With r2SCAN, we obtain for an isolated sheet of InGaSeTe (space group R3m) (3-layer slab) a hole eff. mass (directional harmonic avg.) of 2.009 m0.
Calculations on Zn₄Si₃GeN₈ (space group P1) with PBEsol (remark: doubtful) yield a hole eff. mass (directional harmonic avg.) of 1.642 m0.
With PBEsol, we obtain for Y2ScAlN4 (space group Cm) a hole eff. mass (directional harmonic avg.) of 0.633 m0.
Calculations on RbPb2AsBr2 (space group P-6m2) with optB88-vdW (remark: doubtful: the gap is so narrow that the bands may be inverted) yield a hole eff. mass (directional harmonic avg.) of 0.401 m0.
Calculations on Cd₄SSeTe₂ (space group Pmm2) with PBEsol yield a hole eff. mass (directional harmonic avg.) of 0.132 m0, a shear modulus (VRH average) of 14.69 GPa and a VRH-averaged elastic modulus E of 39.99 GPa.
With r2SCAN, we obtain for In₂Ga₂AlAs₅ (space group R3m) a hole eff. mass (directional harmonic avg.) of 0.112 m0.
With r2SCAN, we obtain for CdSnGe₂O₇ (space group C2) a hole eff. mass (directional harmonic avg.) of 2.442 m0.
Calculations on Cu6In3Al2GaO12 (space group P-31m) with PBE (remark: doubtful) yield a hole eff. mass (directional harmonic avg.) of 3.252 m0.
With LDA, we obtain for Sn2SiGeO8 (space group P1) a hole eff. mass (directional harmonic avg.) of 3.997 m0.
With PBE+D3(BJ), we obtain for an isolated sheet of antimony selenide (Sb₂Se₃) (space group Pnma) (3-layer slab) a hole eff. mass (directional harmonic avg.) of 0.374 m0.
With r2SCAN, we obtain for Cu₃AgSO (space group R3m) a hole eff. mass (directional harmonic avg.) of 0.685 m0, a shear modulus (VRH average) of 9.73 GPa, a VRH-averaged elastic modulus E of 27.71 GPa, a max. Γ phonon freq. (computed cell) of 571.1 cm⁻¹, a Hill-averaged Poisson ratio of 0.424 and a vL (polycrystal) of 3.559 km s⁻¹.
Calculations on Ga₃AlSb₂As₂ (space group Pm) with r2SCAN (remark: doubtful) yield a hole eff. mass (directional harmonic avg.) of 0.279 m0.
With PBE, we obtain for zinc metastannate (ZnSnO₃) (space group C2/m) (remark: doubtful) a hole eff. mass (directional harmonic avg.) of 3.428 m0.
Calculations on LaLu₂YO₆ (space group Pm) with r2SCAN yield a hole eff. mass (directional harmonic avg.) of 1.051 m0.
Calculations on Cs2PbSnI5Br (space group Pmmm) with revPBE+D3(BJ) yield a hole eff. mass (directional harmonic avg.) of 0.072 m0.
Calculations on an isolated sheet of 2H-tungsten ditelluride (space group P6₃/mmc) (4-layer slab) with rev-vdW-DF2 (remark: doubtful) yield a hole eff. mass (directional harmonic avg.) of 0.416 m0.
Calculations on In₃GaAl₂P₂As₄ (space group P1) with PBEsol yield a hole eff. mass (directional harmonic avg.) of 0.130 m0 and a mixing enthalpy with respect to Cm In₂AlPAs₂ and Cm Ga₂AlPAs₂ of 5.174 meV per atom.
Calculations on magnesium metagermanate (MgGeO₃) (space group C2/m) with PBEsol (remark: doubtful) yield a hole eff. mass (directional harmonic avg.) of 8.447 m0.
Calculations on KRb₂Au₃Sb₂ (space group R-3m) with LDA yield a hole eff. mass (directional harmonic avg.) of 0.348 m0, a shear modulus (VRH average) of 11.85 GPa, a VRH-averaged elastic modulus E of 31.72 GPa, a C11 of 52.83 GPa, a C12 of 20.78 GPa and a C13 of 21.50 GPa.
With LDA, we obtain for PbGe₃STe₂Se (space group Pm) (remark: doubtful: the gap is so narrow that the bands may be inverted) a hole eff. mass (directional harmonic avg.) of 0.704 m0.
With PBE, we obtain for CaSc₂Te₂Se₂ (space group P2/m) a hole eff. mass (directional harmonic avg.) of 0.244 m0.
With r2SCAN+D4, we obtain for an isolated sheet of Sb₂Se₂Te (space group R-3m) (1L) a hole eff. mass (directional harmonic avg.) of 0.641 m0.
Calculations on In₄TeSeS₂ (space group Cm) with rev-vdW-DF2 yield a hole eff. mass (directional harmonic avg.) of 0.156 m0.
With PBE, we obtain for Na₄MgTe₂BrCl (space group I4mm) a hole eff. mass (directional harmonic avg.) of 0.536 m0, a shear modulus (VRH average) of 11.79 GPa, a VRH-averaged elastic modulus E of 29.33 GPa and a max. Γ phonon freq. (computed cell) of 265.9 cm⁻¹.